3C-silicon carbide (F-43m), Ag_C defect by hybrid DFT (HSE06) → minimum Ag–Si interatomic distance in charge state +3 2.33 Å, distance of the Ag atom from the lattice site, charge +3 0.02 Å, minimum Ag–Si interatomic distance in charge state +2 2.31 Å, distance of the Ag atom from the lattice site, charge +2 0.40 Å, minimum Ag–Si interatomic distance in charge state +1 2.31 Å, distance of the Ag atom from the lattice site, charge +1 0.47 Å
GeSi3 (P-4m2), Ag_Si defect, ordered alloy, Wyckoff 2g, site coordination 2 Si + 2 Ge, d_avg = 2.38 Å by DFT (r2SCAN) (remark: this charge state isn't settled) → minimum Ag–Si interatomic distance in charge state +1 2.46 Å, distance of the Ag atom from the lattice site, charge +1 0.07 Å